Compound & System & Method & Remark & Result \\
\hline
alpha-quartz SiO$_{2}$ & Mg-Ge pair (Mg$_\text{Si}$–Ge$_\text{Si}$), charge -1, spin 1/2, about C1 symmetry, nucleus: Si with 4 O at 1.61 to 1.62 Å, 5.78 Å from the atom with the most spin & DD-PBE0 on HSE06 geometries & HSE06, which gave the structure, may spread the hole too far & spin density integrated over the atom's Voronoi cell 0.000 electrons \\
hydroxylated (-111) surface of monoclinic HfO$_{2}$ with 2.3 terminal OH/nm² and 2.3 bridging OH/nm² & band of the O-H stretch of hydrogen-bonded OH bonded to three Hf (one mode per cell) at the reacting site after the step O-H* + O-MoO2Cl* → (O)2MoO2* + HCl (earlier: MoO2Cl2 binds at O-H and loses Cl as HCl), cell covering 1.3 square nanometres & GGA-PBEsol & such values missed their lab check in r2SCAN+rVV10; other bonds also changed, which the equation doesn't show; the product may have lower forms & vibrational frequency in the harmonic approximation 3380 cm-1 \\